amorphous Ga30As11Se59 | r2SCAN+rVV10 (remark: a learned potential made the glass) | mass density: 4.669 g/cc | elastic modulus (E): 30.8 GPa | ⟨CN⟩: 3.01 | average bond length: 2.439 Å | formation energy E_f: -0.453 eV/atom
(Al₂O₃)₀.₂₃₁(HfO₂)₀.₃₉₅(La₂O₃)₀.₁₂₉(MgO)₀.₂₄₅ glass | r2SCAN+rVV10 (remark: a learned potential made the glass) | mass density: 6.011 g/cc | elastic modulus (E): 127 GPa | average cation CN: 5.54 | average bond length: 2.104 Å | formation energy E_f: -3.45 eV/atom
(Y₂O₃)₀.₃₇(HfO₂)₀.₆₃ glass | r2SCAN+rVV10 (remark: a learned potential made the glass) | mass density: 7.080 g/cc | elastic modulus (E): 129 GPa | average cation CN: 6.36 | average bond length: 2.207 Å | formation energy E_f: -3.81 eV/atom
In₁₄Si₂₉Te₃₈Se₁₉ glass | r2SCAN+rVV10 (remark: a learned potential made the glass) | mass density: 4.450 g/cc | elastic modulus (E): 21.3 GPa | ⟨CN⟩: 2.77 | average bond length: 2.541 Å | formation energy E_f: -0.176 eV/atom
Ti₅₄Mo₈N₃₈ glass | r2SCAN meta-GGA (remark: a learned potential made the glass) | mass density: 5.368 g/cc | ⟨CN⟩: 9.96 | average bond length: 2.554 Å | formation energy E_f: -1.18 eV/atom
In₈Te₂₀Se₇₂ glass | r2SCAN+rVV10 (remark: a learned potential made the glass) | mass density: 4.854 g/cc | elastic modulus (E): 15.9 GPa | ⟨CN⟩: 2.38 | average bond length: 2.550 Å | formation energy E_f: -0.0285 eV/atom
Al₀.₈Si₀.₁₂Y₀.₀₈O₀.₇₉₆N₀.₅₀₉ glass | r2SCAN+rVV10 (remark: a learned potential made the glass) | mass density: 3.272 g/cc | elastic modulus (E): 171 GPa | average cation CN: 4.36 | average bond length: 1.883 Å | formation energy E_f: -2.45 eV/atom
(ZnO)₀.₆₂(SnO₂)₀.₃₈ glass | r2SCAN+rVV10 (remark: a learned potential made the glass) | mass density: 6.136 g/cc | elastic modulus (E): 110 GPa | average cation CN: 4.90 | average bond length: 2.023 Å | formation energy E_f: -1.67 eV/atom
(Y₂O₃)₀.₇₇(SiO₂)₀.₁₄₂(TiO₂)₀.₀₈₈ glass | r2SCAN+rVV10 (remark: a learned potential made the glass) | mass density: 4.953 g/cc | elastic modulus (E): 114 GPa | average cation CN: 6.04 | average bond length: 2.246 Å | formation energy E_f: -3.75 eV/atom
(SnO₂)₀.₄₆₉(ZnO)₀.₃₈₉(In₂O₃)₀.₁₄₃ glass | r2SCAN+rVV10 (remark: a learned potential made the glass) | mass density: 6.509 g/cc | elastic modulus (E): 111 GPa | average cation CN: 5.39 | average bond length: 2.075 Å | formation energy E_f: -1.72 eV/atom
Ge₄₃Si₁₉Te₃₈ glass | r2SCAN+rVV10 (remark: a learned potential made the glass) | mass density: 4.951 g/cc | elastic modulus (E): 42.4 GPa | ⟨CN⟩: 3.24 | average bond length: 2.553 Å | formation energy E_f: 0.0916 eV/atom
(La₂O₃)₀.₃₄₉(HfO₂)₀.₄₁₃(Al₂O₃)₀.₁₇₅(Y₂O₃)₀.₀₆₃ glass | r2SCAN+rVV10 (remark: a learned potential made the glass) | mass density: 6.429 g/cc | elastic modulus (E): 104 GPa | average cation CN: 6.03 | average bond length: 2.261 Å | formation energy E_f: -3.65 eV/atom
non-crystalline Fe₆₃Co₁₃Hf₁₀B₁₄ | r2SCAN meta-GGA (remark: a learned potential made the glass) | mass density: 8.762 g/cc | ⟨CN⟩: 12.2 | average bond length: 2.550 Å | formation energy E_f: 0.00393 eV/atom
Ge₄₀Si₆Sb₁₄Se₂₀.₄S₁₉.₆ glass | a learned potential | mass density: 4.286 g/cc | number density (ρN): 36.78 atoms/nm³ | ⟨r⟩: 3.112
amorphous Si48Al37Zr15 oxynitride with 9% N | r2SCAN+rVV10 (remark: a learned potential made the glass) | mass density: 3.072 g/cc | elastic modulus (E): 104 GPa | average cation CN: 4.43 | average bond length: 1.795 Å | formation energy E_f: -2.93 eV/atom
(Al₂O₃)₀.₇₁(P₂O₅)₀.₂₉ glass | r2SCAN+rVV10 (remark: a learned potential made the glass) | mass density: 2.856 g/cc | elastic modulus (E): 113 GPa | average cation CN: 4.38 | average bond length: 1.727 Å | formation energy E_f: -2.96 eV/atom
amorphous Ti52Ba25Zr15Hf8 oxide | r2SCAN+rVV10 (remark: a learned potential made the glass) | mass density: 4.970 g/cc | elastic modulus (E): 88.0 GPa | average cation CN: 6.31 | average bond length: 2.258 Å | formation energy E_f: -3.45 eV/atom
Ge₁₀Te₉₀ glass (at.%) | r2SCAN+rVV10 (remark: a learned potential made the glass) | mass density: 5.575 g/cc | elastic modulus (E): 18.3 GPa | ⟨CN⟩: 2.43 | formation energy E_f: 0.107 eV/atom
(Al₂O₃)₀.₃₁₉(SiO₂)₀.₅₈₂(Sc₂O₃)₀.₀₉₉ glass | a learned potential | mass density: 2.680 g/cc | number density (ρN): 76.27 atoms/nm³ | average cation coordination: 4.38
(In₂O₃)₀.₇₀₉(SiO₂)₀.₂₉₁ glass | r2SCAN+rVV10 (remark: a learned potential made the glass) | mass density: 6.186 g/cc | elastic modulus (E): 99.1 GPa | average cation CN: 5.35 | average bond length: 2.095 Å | formation energy E_f: -2.00 eV/atom
(Ta₂O₅)₀.₃₉₉(ZrO₂)₀.₆₀₁ glass | r2SCAN+rVV10 (remark: a learned potential made the glass) | mass density: 6.982 g/cc | elastic modulus (E): 118 GPa | average cation CN: 6.08 | average bond length: 2.042 Å | formation energy E_f: -3.27 eV/atom
As₆Sb₁₃Se₆₁S₂₀ glass | r2SCAN+rVV10 (remark: a learned potential made the glass) | mass density: 4.209 g/cc | elastic modulus (E): 14.7 GPa | average bond length: 2.425 Å | formation energy E_f: -0.00136 eV/atom
Ge₃₄Te₂₄Se₄₂ glass | r2SCAN+rVV10 (remark: a learned potential made the glass) | mass density: 4.649 g/cc | elastic modulus (E): 19.4 GPa | ⟨CN⟩: 2.67 | average bond length: 2.476 Å | formation energy E_f: -0.106 eV/atom
non-crystalline Zr₆₂B₃₈ | r2SCAN meta-GGA (remark: a learned potential made the glass) | mass density: 6.082 g/cc | ⟨CN⟩: 11.2 | average bond length: 2.839 Å | formation energy E_f: -0.316 eV/atom